Computed values

* TaS2H (R3m), nanosheet, number of layers: 1: r2SCAN+D3(BJ) EA 4.0 eV